Computed values

DFT (r2SCAN) run on Ni3RuGe2 in Pmc21, (102) surface finished: r2SCAN E_ads(H2S, molecular) = -0.94 eV
DFT (r2SCAN) run on TaWNi6 in Pmm2, (001) surface finished: r2SCAN E_ads(H2S, molecular) = -0.99 eV
DFT (r2SCAN) run on TiWNi6 in P-6m2, (0001) surface finished: r2SCAN E_ads(H2S, molecular) = -0.85 eV
DFT (r2SCAN) run on Ni3ZnB2 in C2/m, (001) surface finished: r2SCAN E_ads(H2S, molecular) = -0.49 eV